[PBEsol] Sn2InCu (space group P4/mmm, tetragonal), neutral copper vacancy (V_Cu), 32-atom simulation cell, with respect to the elemental phases: E_form = -0.21 eV
[HSE06] TiSi2NbC4 (space group P3m1), neutral C vacancy (next to 3 Si and 1 Ti), 32-atom cell, from the pure elements (remark: doubtful: it includes the strain energy of another functional's geometry): E_form = 2.55 eV
[HSE06] BaCa2Br6 (space group P-31m), neutral Ba-on-Ca antisite, 27-atom cell, from the pure elements: E_form = -0.23 eV
[r2SCAN] SnGeO4 (space group C2/m, monoclinic), neutral native germanium interstitial (Ge_i), 36-atom simulation cell, with respect to the elemental phases: E_form = -0.18 eV
[SOGGA] GeSi8C (space group Imm2, orthorhombic), neutral silicon vacancy (V_Si) (site 2 of 8), 50-atom simulation cell, with respect to the elemental phases (remark: doubtful: it includes the strain energy of another functional's geometry): E_form = 1.59 eV
[LDA] Zr2HfS4Se2 (space group P-3m1, trigonal), neutral antisite selenium on the sulfur sublattice (Se_S) (next to 3 Zr), 36-atom simulation cell, with respect to the elemental phases (remark: doubtful: it includes the strain energy of another functional's geometry): E_form = 0.48 eV
[rev-vdW-DF2] Pd6InSb (space group P4/mmm), neutral Pd vacancy (site 2 of 2), 32-atom cell, from the pure elements (remark: doubtful: it includes the strain energy of another functional's geometry): E_form = 1.10 eV
[PBEsol] CaIr2Ge2 (space group I4/mmm), neutral Ge vacancy, 25-atom cell, from the pure elements: E_form = 3.26 eV
[LDA] TaIrZn2 (space group I-4m2), neutral Ir-on-Zn antisite (site 2 of 2), 32-atom cell, from the pure elements (remark: doubtful: it includes the strain energy of another functional's geometry): E_form = -0.38 eV
[r2SCAN] Pd2SrS4 (space group P2_1/m, monoclinic), neutral strontium vacancy (V_Sr), 28-atom simulation cell, with respect to the elemental phases: E_form = 6.37 eV
[PBEsol] Ti5C3P2 (space group R-3m), neutral H interstitial, 40-atom cell, from the pure elements: E_form = 0.44 eV
[BLYP] Al4Ta2Zr (space group I4/mmm, tetragonal), neutral antisite zirconium on the aluminum sublattice (Zr_Al), 28-atom simulation cell, with respect to the elemental phases (remark: doubtful: it includes the strain energy of another functional's geometry): E_form = 1.96 eV